DFT results

At the r²SCAN+rVV10 level, a vanadyl arsenate(0 0 1) slab (space group P4/n, no. 85) shows a semi-local DFT ionization potential (IP) of 8.40 eV and a semilocal EA of 5.93 eV.
According to r²SCAN+U, Y₃Fe₃Sc₂O₁₂ garnet has a shear elastic modulus of 73 GPa and a Young's modulus (Y) of 190 GPa.
According to the study of a defect (r²SCAN+rVV10, along one configuration coordinate), As incorporated on the Se sublattice (AsSe) in CdBe₃Se₄ (cadmium beryllium selenide) (space group Pmn2₁, no. 31) has a RT width of the acceptor PL band of 0.35 eV and a total Huang-Rhys (HR) factor of the defect centre of 7.2.
At the DFT-r2SCAN level, SrCaTiGeO₆ (space group R3, no. 146) shows an average volume per atom of 11.1 Å^3/atom.
According to r²SCAN+rVV10, a Rb₂HfSI₄(1 1 0) slab (space group P4/mmm, no. 123) (against: water) (remark: from the mean of two faces 0.8 eV apart; about 1.2 eV less on a face of like energy; a learned potential puts a cut that couldn't be used 0.06 J/m² lower) has a semi-local DFT ionization potential (IP) of 6.15 eV and a semilocal EA of 3.82 eV.
At the DFT-r2SCAN level, Pt2SbTe3 (space group P-1) shows a total magnetic moment per atom of 0.00 Bohr magnetons per atom.
At the r²SCAN+rVV10 level, Ca₂CdS₃ (calcium cadmium sulfide) (space group P-3m1, no. 164) shows an average volume per atom of 21.8 Å^3/atom.
At the DFT-r2SCAN level, La₂InGe₂ (lanthanum indium germanide) (space group P4/mbm, no. 127) shows a bulk elastic modulus of 61 GPa.
According to r²SCAN+D4, GaIrTe₄ (gallium iridium telluride) (space group P2/m, no. 10) has a shear elastic modulus of 29 GPa and a Young's modulus (Y) of 74 GPa.
At the DFT-HSE06 level, HfTa₅O₈(PO₄)₂(P₂O₇)F₃ (space group P-1, no. 2) shows a calculated direct band gap of 4.40 eV and a calculated E_g (with SOC) of 4.29 eV.
At the r²SCAN+rVV10 level, RbTa₇Mo₂N₁₀ (rubidium tantalum molybdenum nitride) (space group P-6m2, no. 187) shows a Wulff area fraction of the main facet family of 78 %, an equilibrium crystal shape (ECS) elongation of 1, a sphericity of the Wulff shape of 0.54 and a formation energy at a particle size of 5 nm of -1.007 eV atom⁻¹.
At the DFT-r2SCAN level, Sr₂ZnGaAsO₃ (space group P4/nmm, no. 129) shows a ρ_calc of 5.73 g/cm³, a decomposition energy (negative if stable) of -10 meV per atom and an E_coh per atom of 4.49 eV atom⁻¹.
According to r²SCAN+rVV10, Cs₄HgBr₃ (cesium mercury bromide) (space group P4/mmm, no. 123) has a total magnetic moment per atom of 0.00 Bohr magnetons per atom.
According to DFT-r2SCAN, the (1 0 1) facet of Mg₂₃SnN₁₆ (magnesium tin nitride) (space group P1, no. 1) has a surface energy σ of 1.27 J/m².
At the r²SCAN+rVV10 level, NaNb4In (space group P4/nmm) shows a bulk elastic modulus of 58 GPa.
According to DFT-r2SCAN, the (1 0 1) facet of SrTcO₃ (strontium technetium oxide) (space group Pnma, no. 62) has a surface energy σ of 1.39 J/m².
At the DFT-r2SCAN level, an Ag interstitial (Agᵢ) in Li₈Cd₄InSn₂SbTe₁₆ (space group Pm, no. 6) (remark: with one Li atom pushed out of its site, may include the filling of a band) shows a binding energy of an extra silver atom to the host lattice of 0.08 eV.
According to DFT-r2SCAN, the (332) surface of Hf2Ni (space group I4/mcm) (no spin) has a surface energy σ of 2.10 J/m².
At the DFT-r2SCAN level, the (0 0 1) facet of BaZrN₂ (barium zirconium nitride) (space group P4/nmm, no. 129) shows a surface energy σ of 0.60 J/m².
At the DFT-r2SCAN level, a SiB₃₈N₃₇(0001) slab (space group P3, no. 143) shows a surface energy σ of 0.01 J/m².
According to DFT-r2SCAN, Ba₅In₃HfTa₃O₁₈ (space group P3m1, no. 156) has a total magnetic moment per atom of 0.00 Bohr magnetons per atom.
At the DFT-r2SCAN level, a Sc₅Ta₃B₄C₆(10-13) slab (space group P3m1, no. 156) shows a surface energy σ of 2.52 J/m².
According to DFT-r2SCAN, Ba₁₆Sr₇HgU₈O₄₈ (space group I4/mmm, no. 139) has an average volume per atom of 17.6 Å^3/atom.
At the DFT-r2SCAN level, a KCu₂H₃P₂O₈F₂(1 1 -2) slab (space group C2/m, no. 12) (remark: may be polar) shows a surface energy σ of 0.49 J/m².